Computed values

Q: What does DFT (r2SCAN) give for an O vacancy with 2 N in place of 2 O beside it near the interface of orthorhombic HfO2(100) on amorphous SiO2 (orthorhombic HfO<sub>2</sub> side, distance to interface 1 = 0.7 Å) (remark: one site in one model; a metastable level in HSE06; includes a wider rearrangement of the stack; the same calculation in HSE06 missed its lab check)?
A: The transition level above valence band of orthorhombic HfO2 (+1/0) is 1.38 eV.

Task: estimate the DFT (r2SCAN) result for an In atom (bonded to 5 O and 1 H; to 5 O without the defect; 2.04 Å from the defect) at an O vacancy holding one H (charge +1; as H on metal; the missing O was bonded to 3 In and 1 Zn; nearest metals Zn at 2.0 Å, In at 2.1 Å, In at 2.2 Å, In at 2.8 Å and In at 3.5 Å) in amorphous In-Zn-O with In:Zn = 2:1 (remark: not checked against measurements; a learned potential made the glass; without the cell's charged background, about 0.2 eV higher per unit of positive charge; with the core hole its sign may differ).
Answer: initial-state In 1s binding-energy shift (relative to its element's mean in the defect-free film) 0.53 eV and initial-state In 1s binding-energy shift (relative to the same atom without the defect) 0.33 eV

Q: What does transition-state theory on HSE06-D3(BJ)//r²SCAN+rVV10 give for the reaction O-GeH3* + O3 → O-GeH2(OOOH)* (oxidant's insertion; following O-H* + Ge2H6 → O-GeH3* + GeH4; the grafted Ge is bonded to one O of the surface; GeH3 = germyl) on α-cristobalite SiO<sub>2</sub>(101) with 4.9 Q3 silanols (single Si-OH) per nm² (surface cell area 1.63 nm²) (remark: not checked against measurements; one determinant describes ozone poorly)?
A: The log10 of the rate constant of crossing the barrier in s⁻¹ (from the adsorbed state, 300 °C) is 8.8 and the log10 of the rate constant of crossing the barrier in s⁻¹ (from the adsorbed state, 400 °C) is 9.2.

Task: estimate the LAK on r²SCAN geometries result for a Ga atom (bonded to 4 O; 2.62 Å from the defect) at interstitial H (charge +1; as a hydroxyl; nearest metals Ga at 2.4 Å, Ga at 2.6 Å, Zn at 2.6 Å, Ga at 2.6 Å and Zn at 3.2 Å) in amorphous Ga-Zn-O with Ga:Zn = 2:1 (remark: such values missed their lab check; a learned potential made the glass).
Answer: quadrupole coupling C_Q of ⁷¹Ga 25.6 MHz

Task: estimate the HISS result for the Pb<sub>Mg</sub> defect in rock-salt magnesium oxide (total magnetic moment 0 μB for q = +2 and 1 μB for q = +1) (remark: this method missed its lab check).
Answer: transition level above valence band (+2/+1) 3.69 eV and transition level below conduction band (+2/+1) 4.12 eV

Q: What does optB88-vdW//rev-vdW-DF2 give for the reaction 2 Ni(dmap)2(g) + SiHCl3(g) + H2(g) → Ni2Si(s) + 2 Hdmap(g) + 2 CH3N(CH3)CH2C(CH3)O(g) + 3 HCl(g) (Hdmap: 1-dimethylamino-2-propanol, dmap: 1-dimethylamino-2-propoxide) (remark: this method missed its lab check, putting depositions too far uphill)?
A: The electronic reaction energy is 1.45 eV, the reaction free energy with each gas at 1 bar (200 °C) is -1.76 eV, the reaction free energy with each gas at 1 bar (300 °C) is -2.39 eV and the reaction free energy with each gas at 1 bar (400 °C) is -3.02 eV.

Task: estimate the r²SCAN+rVV10 on rescaled PBEsol geometries result for adsorbed atomic O on the (111) surface of iridium (Ir) (space group Fm-3m) (non-reconstructed (332) vicinal, 12.5 Å terraces separated by close-packed type-B steps with triangular microfacets, O at the step in 2-fold coordination with edge Ir, O–O spacing 8.1 Å along the step) (remark: not checked against measurements).
Answer: energy relative to its best terrace site -0.65 eV

Q: What does r²SCAN with HSE06 band edges give for the Mn<sub>i</sub> defect in ordered In<sub>0.5</sub>Al<sub>0.5</sub>P (space group P-4m2) (under the most favourable growth conditions for the dopant, Δμ_Mn = -0.58 eV relative to the elemental phase) (remark: a lower state may be missing; the defect may not keep this charge in a larger cell; an unsure finite-size correction; not checked against measurements)?
A: The formation energy with Fermi level at valence band top (charge +3) is 0.47 eV.

Q: What does r²SCAN+rVV10 on r²SCAN geometries give for interstitial Ru in amorphous Ge<sub>2</sub>As<sub>3</sub>Se<sub>5</sub> (lowest-energy site per supercell, averaged over supercells) (remark: not checked against measurements; a learned potential made the glass; the guest binds to a flaw of the glass in some cells; inside a band)?
A: The transition level above valence band (+2/+1) is -0.12 eV.

Task: estimate the DD-PBE0 on HSE06 geometries result for the B<sub>Si</sub>–B<sub>Si</sub> complex in sinoite (disilicon dinitride oxide) (charge -1, spin 1/2, about C1 symmetry, nucleus: N with 2 B at 1.68 to 1.69 Å and 1 Si at 1.79 Å, with the most spin).
Answer: isotropic ¹⁴N hyperfine coupling a 37.2 MHz, axial ¹⁴N hyperfine coupling b (A∥ = a + 2b) 41.4 MHz, quadrupole coupling eQVzz/h of ¹⁴N 4.14 MHz and net spin on the atom (in its Voronoi cell) 0.876 electrons

Task: estimate the HSE06 ΔSCF on r²SCAN geometries result for As on Ge's site next to Sb on Ge's site in rutile GeO2 (space group P42/mnm) (charge 0, atom: Sb with 6 O at 1.91 to 1.97 Å, part of the defect) (remark: such values missed their lab check, which had only other elements).
Answer: core-level Sb 3d binding-energy shift (relative to Sb on Ge's site at charge +1) -0.74 eV

Q: What does hybrid DFT (HSE06) give for the Pt<sub>Si</sub>–S<sub>Si</sub> complex in silicon-I (charge 0, spin 1, about C3v symmetry, nucleus: Si with 4 Si at 2.35 to 2.36 Å, 6.05 Å from the atom with the most spin, mean of 3 alike) (remark: the ground state is unsure; sensitive to the k-mesh)?
A: The net spin on the atom (in its Voronoi cell) is 0.012 electrons, the net s spin on the atom (in its PAW sphere) is 0.001 electrons and the net p spin on the atom (in its PAW sphere) is 0.005 electrons.

Task: estimate the DFT-PBEsol result for diffusion of the pair of substitutional Ti and a vacancy on Ni sites along the Σ5 (310)[001] symmetric tilt grain boundary in CsCl-type NiAl (remark: not checked against measurements).
Answer: segregation energy from the same defect in bulk NiAl (negative if bound) -1.94 eV

Q: What does RPBE give for an unsaturated bond on a Si atom bonded to three N atoms, close to the interface of Si<sub>3</sub>N<sub>4</sub> on the polar faces of Al<sub>0.25</sub>Ga<sub>0.75</sub>N (1.0 Å into the amorphous Si3N4 from interface 2, the N face, (000-1), of Al0.25Ga0.75N against Si3N4, total charge 0, reaction: Si• + HCl → Si-Cl + H) (remark: one path at one site in one model; not checked against measurements)?
A: The reaction energy from separated reactants to separated products is 1.61 eV.

Task: estimate the r²SCAN ΔSCF result for the Ca<sub>Al</sub>–La<sub>Al</sub> complex in α-alumina (charge -1, atom: Al with 6 O at 1.78 to 2.04 Å, 3.0 Å from the defect) (remark: such values missed their lab check, which had only other elements).
Answer: core-level Al 2p binding-energy shift (relative to the perfect crystal) -0.62 eV, initial-state part of the Al 2p shift (relative to the perfect crystal) -0.58 eV and final-state (screening) part of the Al 2p shift (relative to the perfect crystal) -0.04 eV

Task: estimate the optB88-vdW//rev-vdW-DF2 result for the reaction IrF* → Ir* + F* on Si-terminated IrSi(011) (axes b < a < c) precovered with 5.1 F per nm² (1.57 nm² surface supercell) (remark: this method puts whole depositions too far uphill; the surface itself rearranges; the layer rearranges into a higher form than its reference, and a lower one may exist; an adsorbed state may be short-lived).
Answer: reaction energy (each species adsorbed separately) -0.01 eV